Simulation summary

With DFT-r2SCAN, we obtain for GeHgK2Se4 (#121) a computed energy band gap of 1.84 eV. Calculations on a (001) film of CoCr2Te4 (about 12 Å thick (on the ordered crystal's own axes), with Se for the outermost Te) with DFT-r2SCAN yield a total magnetic moment per atom of 1.02 μB per atom. Calculations on a (110) surface slab of Co2Fe3Mn2 (about 11 Å thick (on the ordered crystal's own axes), with Pd for the outermost Co) with WC yield a total magnetic moment per atom of 1.77 μB per atom. Calculations on a germanium atom occupying an indium lattice site (GeIn) in Bi2Cu2InO4Se2 (#139) (1 in 4) with r2SCAN+rVV10 yield a density of electronic states g(E) within roughly 0.4 eV on either side of the Fermi level of 0.213 states/eV per atom.